First-principles data

[PET-MAD-S 1.6 (machine-learned potential)] orthorhombic Mg5SeS2Te2 [No. 44]: polycrystalline transverse sound velocity = 2.362 km s⁻¹, Debye temperature derived from elastic moduli = 261.5 K
[PET-OMAD-S (machine-learned potential)] orthorhombic BaCa5Si2O2 [No. 44]: polycrystalline transverse sound velocity = 3.221 km s⁻¹, Debye temperature derived from elastic moduli = 380.2 K
[PET-OMAD-S (machine-learned potential)] monoclinic Ba2Ca2Au4AsP3 [No. 8]: polycrystalline transverse sound velocity = 2.185 km s⁻¹, Debye temperature derived from elastic moduli = 254.9 K
[r2SCAN] monoclinic CaAs2O6 [No. 12]: polycrystalline transverse sound velocity = 2.677 km s⁻¹, Debye temperature derived from elastic moduli = 358.6 K